Formula; System; Functional; Remark; Result
gaseous MoSCl2; name: dichlorosulfidomolybdenum; ωB97M-V//ωB97X-D3(BJ); not checked against measurements; "vertical ionization energy 9.08 eV; ionization energy (adiabatic) 8.83 eV; vertical electron affinity 2.27 eV; AEA 2.57 eV; vertical detachment energy (VDE) of the anion 2.77 eV"
gaseous HfF2Cl; name: chlorodifluorohafnium; B2GP-PLYP-D3(BJ)//ωB97X-D3(BJ); not checked against measurements; "vertical ionization energy 8.25 eV; ionization energy (adiabatic) 7.96 eV; vertical electron affinity 1.26 eV; AEA 1.28 eV; vertical detachment energy (VDE) of the anion 1.38 eV"
gaseous CFCl3; name: trichlorofluoromethane; PBE0-D3(BJ)//ωB97X-D3(BJ); -; vertical ionization energy 11.33 eV
gaseous GeH3(NMe2); name: (dimethylamino)germane; ωB97M-V//ωB97X-D3(BJ); not checked against measurements; "vertical ionization energy 8.34 eV; ionization energy (adiabatic) 7.72 eV"